{"compound": "pyridine adsorbed on fluorinated bixbyite Y2O3(111), with 9.3 F per nm²", "system": "molecular adsorption, coverage 0.52 nm⁻²", "method": "r²SCAN+rVV10", "remark": "one of several forms of this termination", "shortest bond from adsorbate N to surface Y [Å]": 2.53}